Ca-Pt compound CaPt (space group Pm3̄m, #221), (111) face | DFT (PBE) | surface energy per unit area 0.9 J/m2
ThRu₂P₂ (thorium ruthenium phosphide) (space group I4/mmm, #139), (103) face | r2SCAN meta-GGA | vacuum work function 4.0 eV